Calculated properties

When In₄SnO₈ in #12 (-0.8% uniaxial deformation along [001]) is calculated with r2SCAN, the volume is 14.4 Å3/atom.